First-principles data

compound	symmetry	system	theory	result
Pd5ZrSc4	P4/mmm, No. 123	-	r2SCAN+SOC	N(E) within ~0.2 eV of EF 0.735 states/eV per atom
La2Al2Se	-	(11-20) film, about 9 Å thick (on the ordered crystal's own axes)	r²SCAN	N(E) within ~0.2 eV of EF 0.601 states/eV per atom
V3Te2	I4/mmm, No. 139	P-for-Te substitution, 1 in 10	r2SCAN+D3(BJ)	N(E) within ~0.4 eV of EF 0.710 states/eV per atom
Zn2SiSe4	I-42d, No. 122	-	HSE	volume 24 Å3/atom